Task: estimate the Stillinger-Weber (force field) result for Zn4SeTe3 in P3m1.
Answer: elastic constant C44 23.62 GPa, Poisson's ratio (Hill average) 0.323, longitudinal speed of sound in a polycrystal 4.208 km/s, transverse speed of sound in a polycrystal 2.153 km/s and elastic Debye temperature 239.6 K

Q: What does PBEsol+DMFT give for Sr$_3$Fe$_2$PbO$_9$ in P$\bar{3}$m1, #164?
A: The largest lasting moment of a d shell in the paramagnet is 3.756 μB and the largest instantaneous moment of a d shell is 3.917 μB.

Task: estimate the MACE-MPA-0 (machine-learned potential) result for MgCdHg2Se4 in Cm.
Answer: formation energy -0.6 eV/atom

Task: estimate the PET-OMAD-S (machine-learned potential) result for WAl in Fd$\bar{3}$m, #227.
Answer: shear modulus (Hill average) 45.11 GPa, Young's modulus (Hill average) 125.8 GPa, elastic constant C11 206.9 GPa, elastic constant C12 195.9 GPa, elastic constant C44 125.1 GPa and Poisson's ratio (Hill average) 0.395

Task: estimate the DFT (PBEsol) result for PtRuCuAl$_3$ in Pmm2, #25.
Answer: resistivity at 300 K 21 μΩ cm

Task: estimate the DFT (PBEsol) result for LuInC3N6 in R3c.
Answer: hole mass (harmonic mean over directions) 1.302 m_e, shear modulus (Hill average) 27.16 GPa, Young's modulus (Hill average) 73.16 GPa, highest zone-centre vibration of the computed cell 2230 cm⁻¹, energy of mixing from Lu2C3N6 and In2C3N6 in the R-3c structure 8.614 meV/atom and Poisson's ratio (Hill average) 0.347

Task: estimate the DFT (PBEsol) result for La$_4$Y$_2$SnSiC$_2$ in I4/mmm, #139.
Answer: bulk modulus 73 GPa

Q: What does DFT (PBEsol) give for MgLaCuZn in F-43m (on the lattice of MgScCuZn)?
A: The density of states within about 0.2 eV of the Fermi level is 0.334 states/eV per atom, the mean Fermi velocity is 5.052 10⁵ m/s, the Drude plasma energy (mean over directions) is 3.819 eV and the resistivity times mean free path, ρλ (mean over directions) is 19.47 10⁻¹⁶ Ω m².

Q: What does DFT (PBEsol) give for Mn$_2$Ni$_3$Ag in P4/mmm, #123?
A: The density is 8.895 g/cm³, the mean distance to the nearest neighbour is 2.465 Å, the lattice constant a is 2.910 Å, the lattice constant c is 8.680 Å and the mean distance from the Mn site to its 12 nearest neighbours is 2.599 Å.

Task: estimate the r2SCAN+rVV10 result for Ru4S3OCl4 in P3m1.
Answer: density of states within about 0.4 eV of the Fermi level 0.618 states/eV per atom, spin polarisation near the Fermi level -20.83 % and largest spin moment on one atom 0.424 μB

Task: estimate the PBEsol+D3(BJ) result for CuInAl2Ga2O8 in Imm2 (remark: doubtful: it includes the strain energy of another functional's geometry).
Answer: formation energy -2.1 eV/atom

Task: estimate the vdW-DF-cx result for B2 RhAl (+2% uniaxial strain along [110]) (remark: without LO-TO splitting).
Answer: highest zone-center phonon 298 cm-1